Simulation summary

PBEsol predicts that a (11-20) slab of GaBP<sub>2</sub> (P3m1, No. 156) (3.5 Å film) has a calculated band gap of 1.21 eV.